With DFT (r2SCAN), we obtain for NdTeF (space group P4/nmm, no. 129) an avg. Bader vol. (Nd) of 18.6 Å³, an avg. Bader vol. (Te) of 36.0 Å³ and an avg. Bader vol. (F) of 12.8 Å³.
Calculations on NbVMo6 (space group Amm2, no. 38) with DFT (r2SCAN) yield a shear modulus of 111 GPa, an elastic modulus of 290 GPa, a Poisson's coefficient ν of 0.31, a ρ of 9.59 g/cm³, an inverse volume compressibility of 252 GPa and a Ranganathan–Ostoja-Starzewski anisotropy index of 0.40.
With DFT (r2SCAN), we obtain for CaMgZn10 (space group Pmmm, no. 47) a L* of 85, a color coordinate a* of 0.00, a CIE 1976 b* coordinate of -3 and a chroma (C*ab) of 3.
With r2SCAN shifted to the HSE06 gap, we obtain for KB5O7(OH)2 (space group P21/c, no. 14) a n(0) of 1.51, a high-frequency dielectric constant of 2.28, an index of refraction at 589 nm of 1.52, a Δn (long-wavelength limit) of 0.062, a birefringence Δn at 589 nm of 0.064 and an Abbe's number of 83.